{"compound": "gaseous AlMe2(OH2)", "system": "name: aquadimethylaluminium", "method": "ωB97X-D3(BJ)", "Hirshfeld charge of the aluminum atom [e]": 0.23, "Hirshfeld charge on each CH3 ligand [e]": -0.25, "Hirshfeld charge on the aqua ligand [e]": 0.26, "Hirshfeld spin population on the Al atom": 0.76, "Hirshfeld N_α − N_β for each methyl ligand": 0.08, "Hirshfeld spin population on the aqua ligand": 0.06}
{"compound": "gaseous AlMe2I⁻", "system": "doublet, anion of: iododimethylaluminium", "method": "ωB97X-D3(BJ)", "Hirshfeld charge of the aluminum atom [e]": 0.08, "Hirshfeld charge on each CH3 ligand [e]": -0.33, "Hirshfeld charge of the iodine atom [e]": -0.41, "Hirshfeld spin population on the Al atom": 0.74, "Hirshfeld N_α − N_β for each methyl ligand": 0.09, "Hirshfeld spin population on the I atom": 0.08}
{"compound": "gaseous AlBr3(py)", "system": "name: tribromo(pyridine)aluminium", "method": "ωB97X-D3(BJ)", "Hirshfeld charge of the aluminum atom [e]": 0.33, "Hirshfeld charge on each Br atom [e]": -0.22, "Hirshfeld charge on the pyridine ligand [e]": 0.36}
{"compound": "gaseous AlH3(NMe3)⁺", "system": "doublet, cation of: trihydrido(trimethylamine)aluminium", "method": "ωB97X-D3(BJ)", "Hirshfeld charge of the aluminum atom [e]": 0.54, "Hirshfeld charge of the least positive terminal H on the central Al [e]": -0.11, "maximum Hirshfeld charge q of an individual terminal H on the central Al atom [e]": 0.00, "Hirshfeld charge on the trimethylamine ligand [e]": 0.56, "Hirshfeld spin population on the Al atom": 0.32, "minimum spin population (Hirshfeld) of a terminal hydrogen atom bound to the central aluminum": 0.00}
{"compound": "gaseous AlH(OiPr)⁻", "system": "singlet, anion of: hydrido(isopropoxo)aluminium", "method": "ωB97X-D3(BJ)", "Hirshfeld charge of the aluminum atom [e]": -0.26, "Hirshfeld charge on the terminal H atom bonded to the central Al [e]": -0.27, "Hirshfeld charge of the isopropoxy group [e]": -0.46}
{"compound": "gaseous AlMeBr⁻", "system": "singlet, anion of: bromo(methyl)aluminium", "method": "ωB97X-D3(BJ)", "Hirshfeld charge of the aluminum atom [e]": -0.16, "q_Hirshfeld(CH₃) [e]": -0.39, "Hirshfeld charge of the bromine atom [e]": -0.45}
{"compound": "gaseous AlMe3(PH3)⁺", "system": "doublet, cation of: trimethyl(phosphine)aluminium", "method": "ωB97X-D3(BJ)", "Hirshfeld charge of the aluminum atom [e]": 0.51, "Hirshfeld charge q of the least positively charged methyl ligand [e]": -0.10, "most positive net charge on a single CH3 ligand from Hirshfeld population analysis [e]": 0.26, "Hirshfeld fragment charge q(phosphine) [e]": 0.43, "Hirshfeld spin population on the Al atom": 0.13, "minimum stockholder (Hirshfeld) spin population summed over the atoms of one methyl ligand": 0.05}
{"compound": "gaseous AlMe(SiH3)", "system": "name: methyl(silyl)aluminium", "method": "ωB97X-D3(BJ)", "Hirshfeld charge of the aluminum atom [e]": 0.31, "q_Hirshfeld(CH₃) [e]": -0.19, "Hirshfeld charge of the silyl group [e]": -0.13, "Hirshfeld spin population on the Al atom": 0.75, "net Hirshfeld spin population (α − β) on Me": 0.09, "spin population on the SiH3 fragment from Hirshfeld analysis": 0.16}
{"compound": "gaseous AlHBr2⁻", "system": "doublet, anion of: dibromohydridoaluminium", "method": "ωB97X-D3(BJ)", "Hirshfeld charge of the aluminum atom [e]": -0.01, "Hirshfeld charge of the hydrogen atom [e]": -0.22, "Hirshfeld charge on each Br atom [e]": -0.39, "Hirshfeld spin population on the Al atom": 0.76, "Hirshfeld spin population on the H atom": 0.07, "Hirshfeld spin density on each bromine atom": 0.08}
{"compound": "gaseous AlH(NHtBu)⁻", "system": "singlet, anion of: (tert-butylamido)hydridoaluminium", "method": "ωB97X-D3(BJ)", "Hirshfeld charge of the aluminum atom [e]": -0.30, "Hirshfeld charge on the terminal H atom bonded to the central Al [e]": -0.25, "Hirshfeld charge on the tert-butylamido ligand [e]": -0.44}
{"compound": "gaseous Al(NH2)3", "system": "name: triamidoaluminium", "method": "ωB97X-D3(BJ)", "Hirshfeld charge of the aluminum atom [e]": 0.60, "Hirshfeld partial charge of each amido group [e]": -0.20}
{"compound": "gaseous AlH(OEt)⁺", "system": "singlet, cation of: ethoxohydridoaluminium", "method": "ωB97X-D3(BJ)", "Hirshfeld charge of the aluminum atom [e]": 1.06, "Hirshfeld charge on the terminal H atom bonded to the central Al [e]": -0.02, "Hirshfeld charge on the ethoxy ligand [e]": -0.04}